Calculated properties

amorphous phase of In-Ga-Zn-O with 10:1:1 cation stoichiometry, O atom (bonded to 3 In; 1.51 Å from the defect) at interstitial H (charge +1; as a hydroxyl; nearest metals In at 2.6 Å, In at 2.6 Å, Zn at 2.7 Å, In at 2.8 Å and In at 3.3 Å)
functional: r²SCAN
remark: such values missed their lab check; a learned potential made the glass
¹⁷O C_Q: -3.42 MHz
electric field gradient asymmetry parameter: 0.83

substitutional Zr (Si site, 1.4 Å deep) in Si-terminated RhSi(011) (MnP prototype), axes chosen so that b < a < c
functional: rev-vdW-DF2
remark: this method missed its lab check on pure metals; a whole plane shifted sideways, so it may depend on the slab's size
formation energy of substitutional Zr on the Si site (referenced to the elemental solids): 1.17 eV